At the vdW-DF2 level, CH3 adsorbed on bare Ru(0001) (coverage 0.99 per nm², intact) shows a shortest adsorbate–surface C–Ru distance of 2.42 Å.